According to r2SCAN, intermetallic Ti<sub>5</sub>Co<sub>4</sub>Pd [P4/mmm, #123] has a net magnetization of 0.0 μB/atom.
At the r2SCAN level, NaTl-type CdLi [Fd-3m, #227] shows a 400–700 nm absorption cross section per volume of a sphere in water in the small-particle limit of 38 μm²/μm³ and a 700–1350 nm absorption cross section per volume of a sphere in water in the small-particle limit of 1.3 μm²/μm³.
At the r²SCAN+rVV10 level, the potassium americium tantalum phosphide K<sub>5</sub>AmTaP<sub>4</sub> [Cc, #9] shows a number of electrons in occupied 3p states per K atom of 6.0, a barycentre of the filled part of the K 3p band referenced to the valence band edge E<sub>v</sub> of -15.26 eV, a number of electrons in occupied 6d states per Am atom of 1.7, a number of electrons in occupied 5f states per Am atom of 6.9, a barycentre of the filled part of the Am 5f band referenced to the valence band edge E<sub>v</sub> of -0.20 eV and a number of electrons in occupied 5d states per Ta atom of 3.8.
According to HSE06, B<sub>2</sub>Li<sub>2</sub>S<sub>5</sub> [Cmcm, #63] has a calculated energy band gap of 3.4 eV.
According to r2SCAN, Ta2Cr3Si [R-3m] has a mean Bader effective charge Q<sub>B</sub> of Ta of 0.74 e, a mean Bader effective charge Q<sub>B</sub> of Cr of -0.13 e and a mean Bader effective charge Q<sub>B</sub> of Si of -1.10 e.
According to r2SCAN, VPd3Au2 [C2/m] has a number of electrons in occupied 3d states per V atom of 3.7, a V 3d-band center vs. E<sub>F</sub> (occupied states) of -1.82 eV, a number of electrons in occupied 4d states per Pd atom of 9.3, a Pd 4d-band center vs. E<sub>F</sub> (occupied states) of -2.82 eV, a number of electrons in occupied 5d states per Au atom of 9.7 and an Au 5d-band center vs. E<sub>F</sub> (occupied states) of -4.52 eV.
According to r2SCAN, MgO<sub>10</sub>Si<sub>4</sub>Sn [P4/ncc, #130] has a V/N of 13 Å³/atom.
At the r2SCAN level, Ni4Ir [I4/m] shows a net magnetization of 0.8 μB/atom.